Crystal	Symmetry	Case	Method	Surface energy σ [J m-2]
Sc5Co4Pd	P4/mmm	(101) surface, 9.1 Å film	DFT (PBEsol)	2.22
rhombohedral MnFe2Ni2	No. 166	(0001) face, 12.0 Å thick film	DFT (PBEsol)	2.90
LuPo	Fm-3m	(110) surface, 8.7 Å film	PET-MAD-S 1.6 (machine-learned potential)	0.56
ScCuSSe	C2/m	(100) surface, 6.2 Å film	r2SCAN+D3(BJ)	0.57